Simulation summary

- O2(ads) → 2 O(ads) on the Ru(10-15) surface with a preadsorbed Me-amd coverage of 2.4 nm⁻², 1.69 nm² cell, Me-amd: N,N'-dimethylacetamidinate: rev-vdW-DF2 O–O distance at the transition state (breaking bond) 1.53 Å, transition-state imaginary-mode wavenumber with immobile slab atoms, sign dropped 356 cm-1, net atomic Bader charges summed over the adsorbate in the transition state -0.96 e, ZPE correction to the forward barrier -0.03 eV
- reaction O3* → O2* + O* on Rh(211) precovered with 1.7 hfac per nm², 1.78 nm² cell, hfac: hexafluoroacetylacetonate: rev-vdW-DF2 (remark: the layer has a lower arrangement that the search missed; the search may have missed a lower arrangement of the layer) O–O distance at the transition state (breaking bond) 1.53 Å, transition-state imaginary-mode wavenumber with immobile slab atoms, sign dropped 275 cm-1, net atomic Bader charges summed over the adsorbate in the transition state -0.66 e, ZPE correction to the forward barrier -0.01 eV